We ran r2SCAN with HSE06 band edges on a HfPt₃/AlN(0001) Schottky junction (remark: this method failed its lab check) and found that its barrier height Φ_Bn is 3.02 eV and its barrier height Φ_Bp is 2.59 eV.
When MoRh3 on F-terminated diamond(001) is calculated with r2SCAN with HSE06 band edges (remark: this method failed its lab check), the barrier height Φ_Bn is 1.25 eV and the barrier height Φ_Bp is 4.04 eV.